First-principles data

We ran DFT-r2SCAN on the interstitial-substitutional N-S pair, with S replacing Al and displaced from the ideal lattice site, in cubic Al in Fm-3m (108-site supercell) and found that its pair separation r(N–S) for the most stable structure identified is 3.15 Å.